Calculated properties

cubic K6Mg3As4S16 (I-43d)
functional: hybrid DFT (HSE06)
enthalpy of formation: -0.9 eV/atom

rhombohedral Ir6Bi5S2 (0001) (R-3m)
functional: DFT (r2SCAN)
specific surface energy: 0.3 J/m2

orthorhombic RhIr2V3O12 (Imm2)
functional: r2SCAN+U
cell volume per atom: 12 Å^3/atom

In2GaAlTe4 (P3m1)
functional: DFT (r2SCAN)
cell volume per atom: 35 Å^3/atom

triclinic AgMoOF5 (001) (P-1)
functional: r2SCAN+rVV10
specific surface energy: 0.1 J/m2

MnV5Cl12 (P-3m1)
functional: r2SCAN+U+rVV10
cell volume per atom: 22 Å^3/atom

trigonal Sc4AsSe3 (P-3m1)
functional: DFT (PBEsol)
enthalpy of formation: -1.7 eV/atom

Zn4Ga2Te5 (I41/amd)
functional: r2SCAN+rVV10 with independent particles and HSE06's gap, at long wavelengths
independent-particle birefringence Δn in the long-wavelength limit: 0.087
static refractive index in the independent-particle approximation: 2.98

orthorhombic Ca5Sb2Te2 (Cmce)
functional: r2SCAN+rVV10
shear modulus μ: 24 GPa
modulus of elasticity: 61 GPa

(NO2)MoOF5 (Cm)
functional: BSE on r2SCAN
linear dichroism in N K-edge XAS: 23.15 Mb
BSE core-exciton binding energy of the first N K-edge peak: 8.7 eV

Ti3ZnN (Pm-3m)
functional: DFT (r2SCAN)
mass per unit volume: 5.43 g/cc
energy relative to competing phases: 23 meV atom⁻¹
cohesive energy (E_coh): 5.04 eV/atom
density of states at the Fermi level: 0.61 per eV per atom

ZnO (P4/nmm)
functional: r2SCAN+rVV10
enthalpy of formation: -1.3 eV/atom
observed: ZnO (wurtzite, P63mc): formation enthalpy = -350.5 kJ/mol (298.15 K)

brannerite-type manganese(II) metavanadate (C2/m)
functional: PBEsol+U
remark: without LO-TO splitting
highest Γ-point phonon frequency: 858 1/cm

cubic ordered Mg0.25Zn0.75 (Pm-3m)
functional: r2SCAN, from the Fermi surface
average plasma frequency: 9.84 eV

tetragonal Ta8MoGa2Sn (113) (P4_2/mmc)
functional: DFT (r2SCAN)
specific surface energy: 2.2 J/m2

tetragonal NbSe4 (P4/mcc)
functional: DFT (r2SCAN)
photon-energy span of the optically clear window above the lowest-lying plasmon mode: 0.12 eV
energy width of the hyperbolic regime: 0.33 eV
CIELAB chroma C*ab: 4
lightness in CIE L*a*b* colour space: 67
color coordinate a*: 2
b* color value (+ yellow, − blue): -4

Ruddlesden-Popper Ba2SnO4 (I4/mmm)
functional: hybrid DFT (HSE06)
magnetic moment: 0.0 μB per atom

orthorhombic CsPrZnSeS2 (Cmcm)
functional: hybrid DFT (HSE06)
frequency of the highest optical mode at Γ calculated with the HSE06 hybrid functional, neglecting LO–TO splitting: 301 1/cm
IR intensity of the strongest mode (HSE06): 538 km/mol per formula unit
ΣI_IR/V (all modes, HSE06): 8.73 km/mol per Å³
fraction of the total IR intensity in the strongest line (HSE06): 33 %
HSE06 frequency of the most intense IR mode: 184 1/cm

tetragonal Mg5ZnSn6Sb12 (100) (I-4)
functional: DFT (r2SCAN)
specific surface energy: 0.7 J/m2

Ti2PoO6 (P-1)
functional: hybrid DFT (HSE06)
static k value: 52

BONH2 (P1)
functional: DFT (r2SCAN)
magnetic moment: 0.0 μB per atom

SnMo2O8 (P213)
functional: HSE06, on the structure from r2SCAN, of the electrons alone, at long wavelengths
HSE06 refractive index: 1.765
birefringence Δn calculated with HSE06: 0.000

cubic Cu6TaNbTe8 (F-43m), temperature: 900, bands: hse06, carriers: electrons, doping: 19
functional: phonons at Γ and the response to a field (r2SCAN)
εs (AMSET input): 9.0
effective polar optical phonon energy ħω_po: 17 meV

Li5Al10Nb3V2N20 (P21)
functional: DFT (r2SCAN)
static k value: 12

orthorhombic CuBe3BS5 (C222_1)
functional: DFT (r2SCAN)
bulk modulus K: 106 GPa

orthorhombic Sr2TiSiN4 (Pca2_1)
functional: DFT (r2SCAN)
magnetic moment: 0.0 μB per atom

rhombohedral MgZnTi2O6 (R3)
functional: hybrid DFT (HSE06)
cell volume per atom: 10 Å^3/atom

tetragonal ordered Rb0.75Li0.25Br (P4/nmm)
functional: r2SCAN+rVV10
mass per unit volume: 3.42 g/cc
energy relative to competing phases: 16 meV atom⁻¹
cohesive energy (E_coh): 3.17 eV/atom

BaAgSeF (P4/nmm)
functional: MPB, on r2SCAN with the gap of HSE06
minimum waveguide pitch (two guides, λ = 633 nm): 761 nm

half-Heusler ScAuSn (F-43m)
functional: DFT (r2SCAN)
enthalpy of formation: -0.8 eV/atom

triclinic Ca8Cr3RhV4O24 (P-1)
functional: DFT (r2SCAN)
remark: the magnetic order is undecided
magnetic moment: 0.1 μB per atom

tetragonal Pd6O3BrCl5 (I-4m2)
functional: DFT (r2SCAN)
bulk modulus K: 55 GPa